At the HSE06 on r²SCAN geometries level, an O atom (bonded to 1 In, 2 Ga and 1 Zn; 2.62 Å from the defect) at interstitial H (charge -1; as H on metal; nearest metals Ga at 1.6 Å, Zn at 1.8 Å, Zn at 2.5 Å, Ga at 2.6 Å and Zn at 2.7 Å) in amorphous InGaZnO4 (cooled at 3 K/ps) (remark: such values missed their lab check; a learned potential made the glass; usually not the lowest form at this charge) shows a ¹⁷O quadrupolar coupling constant C_Q of 2.15 MHz.
At the PBE0-D3(BJ)/SMD//B3LYP-D4 level, the aqueous oxidation of the Ge-Si bond of Ge(SiH3)2(OH)-SiH3 (a cluster model of SiGe) by HO2⁻ (3 further explicit waters, etchant at 1 mol/L, an alternative to the lowest path found, multistep oxidation) (remark: this method missed its lab check; ωB97M-V's barriers for Ge and SiGe are far above those from measured etch rates) shows a free energy of activation ΔG$_{act}$ (25 °C, max. rise from reactants or any prior minimum) of 27.9 kJ mol⁻¹.
At the optB88-vdW//rev-vdW-DF2 level, the reaction CH3NCH2* → CH2NCH2* + H* on Si-terminated tetragonal MoSi2(112) (remark: the same calculation in rev-vdW-DF2 missed its lab check) shows an activation energy from the adsorbed reactant of 0.73 eV and an E$_{TS}$ relative to the gas-phase reactant of -0.93 eV.
At the RPBE//rev-vdW-DF2 level, the reaction cyclo[CH(O)CHCHCHCH]* + O* → cyclo[CCHCH(O)CHCH]* + OH* on W(110) (remark: not checked against measurements) shows a surface reaction energy ΔE, each adsorbate in its own cell of 1.12 eV.
At the transition-state theory on HSE06-D3(BJ)//r²SCAN+rVV10 level, the reaction GaCl3(g) + H* → GaCl2* + HCl(g) (exchange with a surface group; the two bonds swap partners) at a surface Ge atom next to Ge on H-covered Si(001)-2×1 (2.36 nm² cell) (remark: not checked against measurements) shows a base-10 logarithm of the rate constant (s⁻¹) at 800 °C, with the adsorbed state as the initial state of 8.3 and a base-10 logarithm of the rate constant (s⁻¹) at 1000 °C, with the adsorbed state as the initial state of 9.0.
At the r2SCAN level, Co at the fcc Rh Σ7 (321)[-111] symmetric tilt GB (solute concentration at the boundary of 1 atom/0.81 nm²) (remark: not checked against measurements; the host has moments that may be an artifact) shows an energy change on moving the solute from a substitutional site in bulk Rh to its most stable site on either fracture surface of -0.41 eV.
At the r²SCAN-D4//ωB97X-D3(BJ) level, the gas-phase dissociative electron attachment e⁻ + SiCl(NMe2)2 → Si(NMe2)2 + Cl⁻ (remark: not checked against measurements) shows a 0 K thermochemical limit for the reaction of -0.40 eV.
According to r²SCAN with semicore states, a Ga atom (bonded to 4 O at 1.82 to 1.88 Å) (the lower in coupling of 2 such) in amorphous multicomponent oxide with In, Ga and Zn cations in a mole ratio of 3:1:2 (pristine, quenched model 2) (remark: such values missed their lab check; a learned potential made the glass) has a C_Q (e²qQ/h) of ⁷¹Ga of 12.5 MHz.
At the LDA on r²SCAN geometries level, the γ-line for a rigid shift of 1/2[1-10] on the (111) plane of cubic SZn in F-43m (shuffle plane, 2% in-plane biaxial compression) (remark: not checked against measurements) shows an unstable SFE with both in-plane and out-of-plane relaxation of 825 mJ/m².
At the r²SCAN+rVV10 level, one aluminum atom on an unsupported GaS monolayer with one sulfur vacancy on the upper side (at its most stable site) (remark: a lower state that displaces an atom of the sheet isn't counted) shows an atom height above the monolayer mid-plane of 0.42 Å, a Q$_B$(Al) of 1.75 e, an atomic moment of aluminum by Hirshfeld analysis of 0.18 μB, a M$_{tot}$ of 1 μB, a shortest Al–Ga interatomic distance of 2.39 Å and a shortest Al–S interatomic distance of 2.40 Å.
At the rev-vdW-DF2 level, the reaction Ir(EtCp)(cod)* + H* → Ir(cod)* + EtCpH* on Si-terminated IrSi(011) (axes b < a < c) (EtCpH: 1-ethylcyclopentadiene, cod: 1,5-cyclooctadiene) (remark: this method missed its lab check; the path may rise further; the barrier may be far too high, as the path may not begin at the reactant's lowest pose; only an estimate, as no saddle converged) shows a transition-state energy relative to the separately adsorbed reactants of 1.89 eV.
According to LAK + defect scattering theory, H at an interstitial site in hexagonal NbSi$_2$ in P6$_2$22 (remark: not checked against measurements) has a Δρ$_0$,avg/c in the dilute limit of 3.13 μΩ cm per at.%.